r2SCAN+rVV10 predicts that Be2 F5 Na1 (P321) has a magnetic moment per atom of 0.0 μB per atom.
r2SCAN+rVV10 predicts that Mo1 O5 Se1 (P2_1/m) has a magnetic moment per atom of 0.0 μB per atom.
r2SCAN predicts that Au5 P2 Rb1 (R3m) has a magnetic moment per atom of 0.0 μB per atom.
r2SCAN gives Ta2 W1 (I4/mmm) a magnetic moment per atom of 0.0 μB per atom.
r2SCAN gives HfZrO2Se2 (P21) a magnetic moment per atom of 0.0 μB per atom.
r2SCAN gives O6 Pb1 Te1 W1 (Cm) a magnetic moment per atom of 0.0 μB per atom.
r2SCAN gives Ge3 Mo5 (I4/mcm) a magnetic moment per atom of 0.0 μB per atom.
r2SCAN+rVV10 gives Li2 Si1 Zn1 (P6_3/mmc) a magnetic moment per atom of 0.0 μB per atom.
r2SCAN+rVV10 predicts that In2 Na16 S7 (I4/mmm) has a magnetic moment per atom of 0.0 μB per atom.
r2SCAN+rVV10 gives Ba2 Bi3 Li1 (P2_1/m) a magnetic moment per atom of 0.0 μB per atom.
r2SCAN+D4 gives Bi2 Cd2 I4 S3 (P-3m1) a magnetic moment per atom of 0.0 μB per atom.
r2SCAN predicts that Na1 O6 Rb1 Ta2 (R3m) has a magnetic moment per atom of 0.0 μB per atom.